Computed values

Calculations on an indium dangling bond with two P neighbours and one O neighbour plus an added H atom, near an Al2O3/InP(001) (In-terminated) interface (0.3 Å into the InP from interface 2, the lower cation-terminated (001) face of InP against Al2O3) with HSE (remark: one site in one model; shallow levels aren't counted; a lower structure may be missing; a form with H as a separate proton is probably lower) yield a q (E_VBM ≤ E_F ≤ E_CBM, InP) of 0.00 e.